First-principles data

## Al3Sc (scandium trialuminide) in Pm-3m, cubic, L12 phase, uniaxially compressed along [110] with the remaining stresses relaxed to zero
DFT (r2SCAN) results
remark: past the first instability in r2SCAN
ΔV/V0 at a compressive strain of 18%: -13.1 %
ΔV/V0 at a compressive strain of 20%: -14.6 %
ΔV/V0 at a compressive strain of 22%: -15.7 %
ΔV/V0 at a compressive strain of 24%: -17.0 %
ΔV/V0 at a compressive strain of 26%: -19.0 %
ΔV/V0 at a compressive strain of 28%: -20.6 %

## Co (cobalt metal) in P6_3/mmc, hexagonal, under equibiaxial tensile strain in the (0001) plane, relaxed along the normal
DFT (PBEsol) results
volumetric strain under a biaxial strain of 0.8%: 1.2 %
volumetric strain under a biaxial strain of 2%: 2.9 %
volumetric strain under a biaxial strain of 4%: 5.8 %
volumetric strain under a biaxial strain of 6%: 8.6 %
volumetric strain under a biaxial strain of 8%: 11.3 %
volumetric strain under a biaxial strain of 10%: 13.7 %

## TiO2 in P42/mnm, rutile-type structure, in shear on (010) along [001], other stresses relaxed
DFT (r2SCAN) results
remark: past the first instability in r2SCAN
ΔV/V0 at shear strain γ = 24.5%: 1.3 %
ΔV/V0 at shear strain γ = 28%: 1.7 %
ΔV/V0 at shear strain γ = 31.5%: 2.2 %
ΔV/V0 at shear strain γ = 33.4%: 2.5 %
ΔV/V0 at shear strain γ = 35%: 2.8 %
ΔV/V0 at shear strain γ = 36.8%: 3.3 %

## AlP (aluminum monophosphide) in F-43m, cubic, under (111)[1-10] shear, all other stress components relaxed
DFT (r2SCAN) results
ΔV/V0 at shear strain γ = 1.4%: 0.0 %
ΔV/V0 at shear strain γ = 3.5%: 0.0 %
ΔV/V0 at shear strain γ = 7%: -0.2 %
ΔV/V0 at shear strain γ = 10.5%: -0.4 %
ΔV/V0 at shear strain γ = 14%: -0.7 %
ΔV/V0 at shear strain γ = 17.5%: -1.1 %

## Ag (metallic silver) in Fm-3m, cubic, under (111)[1-10] shear, all other stress components relaxed
DFT (r2SCAN) results
ΔV/V0 at shear strain γ = 1.4%: 0.0 %
ΔV/V0 at shear strain γ = 3.5%: 0.0 %
ΔV/V0 at shear strain γ = 7%: 0.1 %
ΔV/V0 at shear strain γ = 10.5%: 0.3 %
ΔV/V0 at shear strain γ = 12.2%: 0.4 %
ΔV/V0 at shear strain γ = 14%: 0.4 %

## PtAl2 (platinum dialuminide) in Fm-3m, cubic, fluorite, sheared on the (111) plane in the [11-2] direction, all other stresses relaxed to zero
DFT (r2SCAN) results
ΔV/V0 at shear strain γ = 1.4%: 0.0 %
ΔV/V0 at shear strain γ = 3.5%: 0.0 %
ΔV/V0 at shear strain γ = 7%: 0.0 %
ΔV/V0 at shear strain γ = 10.5%: 0.1 %
ΔV/V0 at shear strain γ = 14%: 0.1 %

## WC (tungsten monocarbide) in P-6m2, hexagonal, WC-type, (10-10)[0001] shear, other stress components relaxed
DFT (r2SCAN) results
ΔV/V0 at shear strain γ = 1.4%: 0.0 %
ΔV/V0 at shear strain γ = 3.5%: 0.1 %
ΔV/V0 at shear strain γ = 7%: 0.4 %
ΔV/V0 at shear strain γ = 10.5%: 1.0 %
ΔV/V0 at shear strain γ = 12.2%: 1.3 %
ΔV/V0 at shear strain γ = 14%: 1.7 %

## InP (indium monophosphide) in F-43m, cubic, ordered substitutional alloy with Sn occupying 1/8 of the In sites, neutral In7SnP8 supercell, space group F-43m, uniaxial tension along [111], all other stress components relaxed
DFT (r2SCAN) results
volume strain εV in tension at ε = 1%: 0.3 %
volume strain εV in tension at ε = 2.5%: 0.9 %
volume strain εV in tension at ε = 5%: 2.1 %
volume strain εV in tension at ε = 7.5%: 3.5 %
volume strain εV in tension at ε = 10%: 4.9 %
volume strain εV in tension at ε = 12.5%: 6.6 %

## HfB2 (hafnium diboride) in P6/mmm, hexagonal, AlB2-type, (0001)[2-1-10] shear, other stress components relaxed
DFT (r2SCAN) results
ΔV/V0 at shear strain γ = 1.4%: 0.0 %
ΔV/V0 at shear strain γ = 3.5%: 0.2 %
ΔV/V0 at shear strain γ = 7%: 0.6 %
ΔV/V0 at shear strain γ = 10.5%: 1.3 %
ΔV/V0 at shear strain γ = 14%: 2.3 %
ΔV/V0 at shear strain γ = 17.5%: 3.5 %

## NbN (niobium(III) nitride) in Fm-3m, cubic, under equibiaxial tensile strain in the (100) plane, relaxed along the normal
DFT (r2SCAN) results
remark: in r2SCAN the structure is unstable, or nearly so, even before it's strained
volumetric strain under a biaxial strain of 12%: 19.6 %
volumetric strain under a biaxial strain of 14%: 23.1 %
volumetric strain under a biaxial strain of 16%: 26.6 %
volumetric strain under a biaxial strain of 18%: 30.2 %

## NbAl3 in I4/mmm, D022 structure, in shear on (001) along [010], other stresses relaxed
DFT (r2SCAN) results
remark: past the first instability in r2SCAN
ΔV/V0 at shear strain γ = 24.5%: 4.7 %
ΔV/V0 at shear strain γ = 28%: 5.9 %
ΔV/V0 at shear strain γ = 31.5%: 7.2 %
ΔV/V0 at shear strain γ = 35%: 8.5 %
ΔV/V0 at shear strain γ = 38.5%: 10.0 %

## BeO (beryllium monoxide) in P6_3mc, hexagonal, wurtzite-type, stretched along [10-10] with transverse and shear stresses relaxed to zero
DFT (r2SCAN) results
volume strain εV in tension at ε = 1%: 0.6 %
volume strain εV in tension at ε = 2.5%: 1.6 %
volume strain εV in tension at ε = 5%: 3.2 %
volume strain εV in tension at ε = 7.5%: 4.9 %
volume strain εV in tension at ε = 10%: 6.6 %
volume strain εV in tension at ε = 12.5%: 8.6 %

## Ru in P63/mmc, ordered alloy with Sn on 1 of 16 Ru sites, neutral Ru15Sn cell of symmetry P-6m2, in tension along [0001], other stresses relaxed
DFT (r2SCAN) results
remark: run without spin, though a magnetic state lies lower at the highest stress
volume strain εV in tension at ε = 11.2%: 6.4 %
volume strain εV in tension at ε = 12.5%: 7.2 %
volume strain εV in tension at ε = 15%: 8.6 %
volume strain εV in tension at ε = 17.5%: 10.0 %

## TaAl3 in I4/mmm, D022 structure, in compression along [100], other stresses relaxed
DFT (r2SCAN) results
ΔV/V0 at a compressive strain of 0.8%: -0.4 %
ΔV/V0 at a compressive strain of 2%: -1.0 %
ΔV/V0 at a compressive strain of 4%: -1.9 %
ΔV/V0 at a compressive strain of 6%: -2.8 %
ΔV/V0 at a compressive strain of 8%: -3.3 %
ΔV/V0 at a compressive strain of 10%: -3.8 %

## CeO2 in Fm-3m, fluorite-type structure, in tension along [100], other stresses relaxed
DFT (r2SCAN) results
remark: run without spin, though a magnetic state lies lower at the highest stress
volume strain εV in tension at ε = 1%: 0.6 %
volume strain εV in tension at ε = 2.5%: 1.4 %
volume strain εV in tension at ε = 5%: 2.8 %

## Pt2Si (diplatinum silicide) in I4/mmm, tetragonal, under (011)[100] shear, all other stress components relaxed
DFT (r2SCAN) results
ΔV/V0 at shear strain γ = 8.3%: 0.5 %